Task: estimate the AM05 result for LuOH (R-3m).
Answer: second-order elastic constant C13 70.20 GPa, second-order elastic constant C33 187.6 GPa, second-order elastic constant C44 66.44 GPa, VRH Poisson's ratio 0.284, longitudinal sound velocity v_l (polycrystalline) 4.738 km s⁻¹ and polycrystalline transverse sound velocity 2.604 km s⁻¹

Task: estimate the HSEsol result for Y2SiS (R-3m).
Answer: second-order elastic constant C13 53.37 GPa, second-order elastic constant C33 136.4 GPa, second-order elastic constant C44 71.41 GPa, VRH Poisson's ratio 0.248, longitudinal sound velocity v_l (polycrystalline) 5.678 km s⁻¹ and polycrystalline transverse sound velocity 3.287 km s⁻¹

Q: What does DFT-PBEsol give for LiCaP (P6_3/mmc)?
A: The second-order elastic constant C13 is 26.31 GPa, the second-order elastic constant C33 is 78.17 GPa, the second-order elastic constant C44 is 46.29 GPa, the VRH Poisson's ratio is 0.174, the longitudinal sound velocity v_l (polycrystalline) is 6.979 km s⁻¹ and the polycrystalline transverse sound velocity is 4.384 km s⁻¹.

Q: What does DFT-PBEsol give for YPdAuAg (I-4m2)?
A: The second-order elastic constant C13 is 106.6 GPa, the second-order elastic constant C33 is 183.4 GPa, the second-order elastic constant C44 is 57.20 GPa, the intraband plasma frequency ω_p (isotropic average) is 4.551 eV, the Drude ħω_p (ab-plane component) is 4.762 eV and the ħω_p,c is 4.098 eV.

Q: What does DFT-PBEsol give for CaLa2Ga (P4mm)?
A: The second-order elastic constant C13 is 23.92 GPa, the second-order elastic constant C33 is 31.48 GPa, the second-order elastic constant C44 is 26.86 GPa, the intraband plasma frequency ω_p (isotropic average) is 3.361 eV, the Drude ħω_p (ab-plane component) is 3.662 eV and the ħω_p,c is 2.658 eV.

Q: What does DFT-PBEsol give for ordered Ga0.2Al0.8P (I-4m2)?
A: The second-order elastic constant C13 is 65.15 GPa, the second-order elastic constant C33 is 129.0 GPa, the second-order elastic constant C44 is 60.57 GPa, the VRH Poisson's ratio is 0.270, the empirically estimated Vickers hardness is 7.093 GPa and the longitudinal sound velocity v_l (polycrystalline) is 7.423 km s⁻¹.

Task: estimate the DFT-r2SCAN result for Al2SiTe (I-42d).
Answer: second-order elastic constant C13 42.73 GPa, second-order elastic constant C33 92.86 GPa, second-order elastic constant C44 41.76 GPa, VRH Poisson's ratio 0.261, longitudinal sound velocity v_l (polycrystalline) 5.587 km s⁻¹ and polycrystalline transverse sound velocity 3.176 km s⁻¹

Q: What does rVV10 give for Co2CrS4 (P-42m)?
A: The second-order elastic constant C13 is 20.15 GPa, the second-order elastic constant C33 is 31.31 GPa, the second-order elastic constant C44 is 5.32 GPa, the max. Γ phonon freq. (computed cell) is 465.6 1/cm, the largest on-site spin moment is 0.750 Bohr magnetons and the VRH Poisson's ratio is 0.315.

Task: estimate the DFT-PBEsol result for Mg2ScGe (P4/mmm).
Answer: second-order elastic constant C13 29.39 GPa, second-order elastic constant C33 113.9 GPa, second-order elastic constant C44 56.70 GPa, intraband plasma frequency ω_p (isotropic average) 4.753 eV, Drude ħω_p (ab-plane component) 4.983 eV and ħω_p,c 4.258 eV

Task: estimate the DFT-PBEsol result for Cd3Mn3S2Se4 (P-3m1) (remark: not the ground state).
Answer: second-order elastic constant C13 40.24 GPa, second-order elastic constant C33 103.4 GPa, second-order elastic constant C44 35.59 GPa, largest on-site spin moment 4.201 Bohr magnetons, VRH Poisson's ratio 0.266 and longitudinal sound velocity v_l (polycrystalline) 4.110 km s⁻¹

Q: What does DFT-PBEsol give for Be2Zn3S3Se2 (R3m)?
A: The second-order elastic constant C13 is 43.84 GPa, the second-order elastic constant C33 is 159.9 GPa, the second-order elastic constant C44 is 34.47 GPa, the VRH Poisson's ratio is 0.285, the longitudinal sound velocity v_l (polycrystalline) is 5.535 km s⁻¹ and the polycrystalline transverse sound velocity is 3.036 km s⁻¹.

Q: What does DFT-PBEsol give for CuAl3Sb2Te2 (P-4m2)?
A: The second-order elastic constant C13 is 43.52 GPa, the second-order elastic constant C33 is 79.36 GPa, the second-order elastic constant C44 is 34.85 GPa, the VRH Poisson's ratio is 0.292, the longitudinal sound velocity v_l (polycrystalline) is 4.378 km s⁻¹ and the polycrystalline transverse sound velocity is 2.374 km s⁻¹.

Task: estimate the DFT-PBEsol result for MgCd4Se5 (I-4).
Answer: second-order elastic constant C13 45.11 GPa, second-order elastic constant C33 62.47 GPa, second-order elastic constant C44 22.18 GPa, VRH Poisson's ratio 0.364, longitudinal sound velocity v_l (polycrystalline) 3.698 km s⁻¹ and polycrystalline transverse sound velocity 1.710 km s⁻¹

Q: What does DFT-PBEsol give for MgCd2Zn3Te6 (P3m1)?
A: The second-order elastic constant C13 is 28.42 GPa, the second-order elastic constant C33 is 79.11 GPa, the second-order elastic constant C44 is 14.16 GPa, the VRH Poisson's ratio is 0.328, the longitudinal sound velocity v_l (polycrystalline) is 3.498 km s⁻¹ and the polycrystalline transverse sound velocity is 1.768 km s⁻¹.

Q: What does DFT-PBEsol give for BaPdAgGa (R3m)?
A: The second-order elastic constant C13 is 30.61 GPa, the second-order elastic constant C33 is 72.24 GPa, the second-order elastic constant C44 is 13.47 GPa, the VRH Poisson's ratio is 0.334, the longitudinal sound velocity v_l (polycrystalline) is 3.344 km s⁻¹ and the polycrystalline transverse sound velocity is 1.669 km s⁻¹.

Task: estimate the DFT-HSE06 result for TiGaAl2 (I4/mmm).
Answer: second-order elastic constant C13 43.94 GPa, second-order elastic constant C33 234.1 GPa, second-order elastic constant C44 92.47 GPa, VRH Poisson's ratio 0.184, longitudinal sound velocity v_l (polycrystalline) 7.220 km s⁻¹ and polycrystalline transverse sound velocity 4.493 km s⁻¹

Q: What does HSEsol give for ZrCoSi2 (R-3m)?
A: The second-order elastic constant C13 is 105.2 GPa, the second-order elastic constant C33 is 272.8 GPa, the second-order elastic constant C44 is 114.3 GPa, the VRH Poisson's ratio is 0.259, the longitudinal sound velocity v_l (polycrystalline) is 7.367 km s⁻¹ and the polycrystalline transverse sound velocity is 4.201 km s⁻¹.

Task: estimate the DFT-PBEsol result for Mg3SSe2 (P3m1).
Answer: second-order elastic constant C13 37.81 GPa, second-order elastic constant C33 70.37 GPa, second-order elastic constant C44 14.50 GPa, VRH Poisson's ratio 0.362, longitudinal sound velocity v_l (polycrystalline) 4.921 km s⁻¹ and polycrystalline transverse sound velocity 2.289 km s⁻¹

Task: estimate the DFT-PBEsol result for RbRhS2 (R3m).
Answer: second-order elastic constant C13 40.83 GPa, second-order elastic constant C33 103.1 GPa, second-order elastic constant C44 31.87 GPa, VRH Poisson's ratio 0.280, longitudinal sound velocity v_l (polycrystalline) 4.860 km s⁻¹ and polycrystalline transverse sound velocity 2.688 km s⁻¹

Q: What does SOGGA11 give for CsIrSe2 (P6_3/mmc)?
A: The second-order elastic constant C13 is 15.67 GPa, the second-order elastic constant C33 is 50.58 GPa, the second-order elastic constant C44 is 17.93 GPa, the VRH Poisson's ratio is 0.229, the longitudinal sound velocity v_l (polycrystalline) is 3.203 km s⁻¹ and the polycrystalline transverse sound velocity is 1.899 km s⁻¹.

When MgSiO3 (orthorhombic) is measured, the Poisson's ratio is 0.216 (single crystal, 298 K, Hill average from single-crystal elastic constants, Brillouin scattering). When MgSiO3 (perovskite, Pnma) is measured, the longitudinal speed of sound is 10.94 km/s (298 K) and the transverse speed of sound is 6.57 km/s (298 K, Brillouin scattering).
Q: What does DFT (LDA) give for magnesium metasilicate (R32)?
A: The second-order elastic constant C13 is 115.2 GPa, the second-order elastic constant C33 is 480.7 GPa, the second-order elastic constant C44 is 137.8 GPa, the VRH Poisson's ratio is 0.250, the longitudinal sound velocity v_l (polycrystalline) is 10.22 km s⁻¹ and the polycrystalline transverse sound velocity is 5.900 km s⁻¹.

Q: What does DFT-PBEsol give for Ba2ZnIn (P4/mmm)?
A: The second-order elastic constant C13 is 18.67 GPa, the second-order elastic constant C33 is 37.18 GPa, the second-order elastic constant C44 is 22.35 GPa, the intraband plasma frequency ω_p (isotropic average) is 3.570 eV, the Drude ħω_p (ab-plane component) is 3.188 eV and the ħω_p,c is 4.232 eV.

Task: estimate the DFT-HSE06 result for RhNiZn2 (P4/mmm).
Answer: second-order elastic constant C13 143.4 GPa, second-order elastic constant C33 225.1 GPa, second-order elastic constant C44 112.3 GPa, VRH Poisson's ratio 0.303, longitudinal sound velocity v_l (polycrystalline) 5.338 km s⁻¹ and polycrystalline transverse sound velocity 2.838 km s⁻¹

Q: What does DFT-HSE06 give for MgSc2N (R-3m)?
A: The second-order elastic constant C13 is 22.37 GPa, the second-order elastic constant C33 is 165.5 GPa, the second-order elastic constant C44 is 41.35 GPa, the VRH Poisson's ratio is 0.218, the longitudinal sound velocity v_l (polycrystalline) is 7.277 km s⁻¹ and the polycrystalline transverse sound velocity is 4.369 km s⁻¹.